Simulation summary

| Crystal | Space group | System | Functional | Remark | Result |
|---|---|---|---|---|---|
| Mg<sub>2</sub>GeSiO<sub>6</sub> | R3, rhombohedral | neutral V<sub>Ge</sub> defect, 40-atom cell, chemical potentials of the pure elements | PET-OMat-S (machine-learned potential) | - | defect formation enthalpy ΔH<sub>f</sub> 9.9 eV |
| Al<sub>2</sub>O<sub>3</sub> | - | (0001) film, thickness ~9 Å, In replacing the outermost Al atoms | DFT-HSE06 | - | ionization energy 5.5 eV |
| Sr<sub>3</sub>GaP<sub>3</sub> | Cmce, orthorhombic | neutral V<sub>Sr</sub> defect (7-fold site), 28-atom cell, chemical potentials of the pure elements | DFT-r2SCAN | doubtful: it includes the strain energy of another functional's geometry | defect formation enthalpy ΔH<sub>f</sub> 4.8 eV |
| SnO<sub>2</sub> | I-42d, tetragonal | neutral V<sub>Sn</sub> defect, 24-atom supercell | DFT-r2SCAN | doubtful | largest atomic spin magnetic moment 0.868 Bohr magnetons |
| YSc<sub>2</sub>Al<sub>3</sub>N<sub>6</sub> | P2/m, monoclinic | - | DFT-r2SCAN | - | harmonic average of the effective mass of holes over crystal directions 0.346 m0 |
| TaMo<sub>3</sub>S<sub>8</sub> | P-6m2, hexagonal | As<sub>S</sub> defect (site 4 of 4), site fraction 1/24 | DFT-PBE | doubtful: it includes the strain energy of another functional's geometry | substitution energy E<sub>sub</sub> 1.9 eV |
| ZrTa<sub>2</sub>C<sub>3</sub> | Pmmn, orthorhombic | (010) face, 9.1 Å thin film | rev-vdW-DF2 | doubtful: it includes the strain energy of another functional's geometry | surface energy 1.9 J/m2 |
| BiAlS<sub>3</sub> | P3m1, trigonal | sheet, number of layers: 2 | PBE+D4 | doubtful | CBM depth below vacuum 3.6 eV |
| LaScNb2O8 | I-4 | - | DFT-r2SCAN | - | formation energy -3.4 eV/atom |
| ordered Hf<sub>0.5</sub>Zr<sub>0.5</sub>N | P-6m2, hexagonal | neutral V<sub>N</sub> defect, 36-atom cell, chemical potentials of the pure elements | DFT-PBEsol | - | defect formation enthalpy ΔH<sub>f</sub> 3.7 eV |
| YScInN<sub>3</sub> | Imm2, orthorhombic | (010) face, 7.0 Å thin film | DFT-r2SCAN | - | ionization energy 3.9 eV |
| NbSiC<sub>2</sub> | P3m1, trigonal | Mo<sub>Nb</sub> defect (site 2 of 2), site fraction 1/8 | DFT (LDA) | doubtful: it includes the strain energy of another functional's geometry | substitution energy E<sub>sub</sub> 0.5 eV |